C1b MnNiSb; the RPA on a second structure type (on r2SCAN's orbitals); relative energy of the ZrBeSi-type form by the RPA: 163 meV per atom; absolute RPA energy difference from the ZrBeSi-type form: 163 meV per atom